Computed values

GaTaO4 (gallium orthotantalate) (#60) by DFT-r2SCAN → volume 10.6 A^3/atom